Calculations on Zr$_3$Ti$_3$C$_2$N$_4$ (Pmm2, #25) with HSE06 yield a density of states within about 0.4 eV of the Fermi level of 0.255 states/eV per atom. With r2SCAN, we obtain for Re$_3$Pt$_{12}$Cu (P4/mmm, #123) ([001]–[100] shear strain: +4.5%) a density of states within about 0.4 eV of the Fermi level of 1.102 states/eV per atom, an energy relative to the unstrained cell of 11.86 meV/atom and a shear stress of 5.698 GPa. With PBEsol, we obtain for HfZrTiN$_3$ (Cm, #8) a density of states within about 0.4 eV of the Fermi level of 0.342 states/eV per atom and an energy relative to the P2/m order of -4.487 meV/atom. Calculations on Ta$_4$TiV$_3$Fe$_4$ (P2/m, #10) with vdW-DF2 yield a density of states within about 0.4 eV of the Fermi level of 1.252 states/eV per atom. Calculations on La3Pt3Bi4 (I-43d) (+1% biaxial strain in the (001) plane) with PBEsol yield a density of states within about 0.4 eV of the Fermi level of 0.789 states/eV per atom, an energy relative to the unstrained cell of 1.699 meV/atom and a mean in-plane stress, positive in tension of 1.075 GPa. With LDA, we obtain for Hf$_2$Nb$_3$CrN$_6$ (P3m1, #156) a density of states within about 0.4 eV of the Fermi level of 0.426 states/eV per atom, a spin polarisation near the Fermi level of -2.74 % and a largest spin moment on one atom of 1.859 μB. With PBEsol, we obtain for In$_6$PBi$_2$Sb$_3$ (Cm, #8) (ε_[001] = +3%, uniaxial) a density of states within about 0.4 eV of the Fermi level of 0.104 states/eV per atom, an energy relative to the unstrained cell of 4.255 meV/atom and a uniaxial stress, positive in tension of 1.410 GPa. Calculations on TiMo$_3$Se$_5$Te$_3$ (Cm, #8) (+2.25% biaxial strain parallel to (100)) with OFR2 yield a density of states within about 0.4 eV of the Fermi level of 0.410 states/eV per atom.